calcium ferrite-type CaAl2O4 [Pnma], (110) surface
functional: r²SCAN+rVV10
surface energy: 1.96 J/m2